DFT results

At the r²SCAN level, the (001) facet of ZrTi2N3 (zirconium titanium nitride) (space group Immm) (thickness t = 4.6 Å) shows a density of states N(E) averaged over approximately EF ± 0.2 eV of 0.494 states/eV per atom. According to GGA-PBE, the (010) facet of ZrTiSi2 (zirconium titanium silicide) (space group Pmc21) (thickness t = 15.5 Å) has a vacuum work function of 3.75 eV. According to PBE+D3, the neutral Al vacancy (V_{Al}) in Al2PAs (space group P-4m2) (32 atoms/cell) (remark: doubtful: the moment doesn't fit the electron count, so bands are partly filled on this k-mesh) has a M_tot per cell of 1.691 Bohr magnetons and a maximum atom-resolved spin moment of 0.352 Bohr magnetons. At the RPBE level, the neutral Sn vacancy (V_{Sn}) in rocksalt tin(II) selenide (space group Fm-3m) (32-atom simulation cell, Se-rich chemical potentials) shows a formation energy of 0.07 eV. At the r²SCAN+D3(BJ) level, the neutral Al vacancy (V_{Al}) in Ti-Nb-Ru-Al compound TiNbRu4Al2 (space group R-3m) (pure-element reservoirs, 32-atom supercell) shows a formation energy of 5.67 eV. According to WC, the Nb-W compound NbW (space group Cmme) has a calculated band-gap energy of 0.00 eV. According to LAK, SnPb3SSe2Te (space group Pmmm) has a volume per atom of 31.5 Å^3/atom. According to GGA-PBE, HfMoSi (hafnium molybdenum silicide) (space group Pnma) (remark: doubtful: it includes the strain energy of another functional's geometry) has a heat of formation of -0.69 eV/atom.